{"compound": "PbHg2Sn2S5", "space_group": "I4/mmm", "method": "DFT (PBEsol)", "DOS within ~0.4 eV of EF [states/eV per atom]": 0.176}
{"compound": "Mg2Sc", "space_group": "P63/mmc", "system": "Al substituting for Mg, 25% Al", "method": "TPSS", "DOS within ~0.4 eV of EF [states/eV per atom]": 0.940}
{"compound": "TaMoS4", "space_group": "P-6m2", "system": "As substituting for S (next to 3 Ta), under -1.2% of biaxial strain in the (0001) plane, 6.25% As", "method": "r2SCAN meta-GGA", "DOS within ~0.4 eV of EF [states/eV per atom]": 0.342}
{"compound": "Ru3IrO8", "space_group": "P2/m", "method": "DFT-LDA", "DOS within ~0.4 eV of EF [states/eV per atom]": 0.555}
{"compound": "Ta3NbW2C6", "space_group": "P-62m", "method": "r2SCAN meta-GGA", "DOS within ~0.4 eV of EF [states/eV per atom]": 0.593, "excess enthalpy over a mechanical mixture of P-6m2 TaNbC2 and P-6m2 TaWC2 [meV per atom]": 14.38}
{"compound": "Ag6InSn", "space_group": "P4/mmm", "method": "rSCAN", "DOS within ~0.4 eV of EF [states/eV per atom]": 0.268}
{"compound": "Si4Ge3C", "space_group": "P-43m", "system": "phosphorus substituting for silicon, 1 out of 16", "method": "DFT-LDA", "DOS within ~0.4 eV of EF [states/eV per atom]": 0.149}
{"compound": "FeB4", "space_group": "Pnnm", "method": "r2SCAN meta-GGA", "remark": "doubtful", "DOS within ~0.4 eV of EF [states/eV per atom]": 0.254}
{"compound": "HfNiSi2", "space_group": "Pmn21", "system": "Al substituting for Ni, 25% Al", "method": "PBE+rVV10L", "DOS within ~0.4 eV of EF [states/eV per atom]": 0.431}
{"compound": "Hf2Ti2NbN5", "space_group": "Imm2", "method": "DFT (PBEsol)", "DOS within ~0.4 eV of EF [states/eV per atom]": 0.411}
{"compound": "In3NPAs", "space_group": "P3m1", "system": "sulfur substituting for phosphorus, 1 out of 4", "method": "DFT-LDA", "DOS within ~0.4 eV of EF [states/eV per atom]": 0.122}
{"compound": "PtPdTe2S2", "space_group": "Pm", "system": "Br substituting for S (next to 2 Pd and 1 Pt), 1 in 8", "method": "r2SCAN+D3(BJ)", "DOS within ~0.4 eV of EF [states/eV per atom]": 0.366}